{"formula": "Sc3Zr2Cu3", "sg": "Immm", "xc": "r²SCAN", "scandium 3d density of states at the Fermi energy per eV per scandium atom": 0.87, "zirconium 4d density of states at the Fermi energy per eV per zirconium atom": 1.00, "copper 3d density of states at the Fermi energy per eV per copper atom": 0.14}
{"formula": "LuB2C", "sg": "Pbam", "xc": "r²SCAN", "lutetium 5d density of states at the Fermi energy per eV per lutetium atom": 0.36, "lutetium 4f density of states at the Fermi energy per eV per lutetium atom": 0.006, "boron 2p density of states at the Fermi energy per eV per boron atom": 0.12, "carbon 2p density of states at the Fermi energy per eV per carbon atom": 0.075}
{"formula": "MgMn4Sn6", "sg": "I-42m", "xc": "r²SCAN", "manganese 3d density of states at the Fermi energy per eV per manganese atom": 0.61, "tin 5s density of states at the Fermi energy per eV per tin atom": 0.045, "tin 5p density of states at the Fermi energy per eV per tin atom": 0.27}
{"formula": "Nb3S5", "sg": "P1", "xc": "r²SCAN", "niobium 4d density of states at the Fermi energy per eV per niobium atom": 0.11, "sulfur 3p density of states at the Fermi energy per eV per sulfur atom": 0.021}